hybrid DFT (HSE06) run on cubic Cs2InPO4 (P2_13) finished: formation enthalpy = -1.9 eV/atom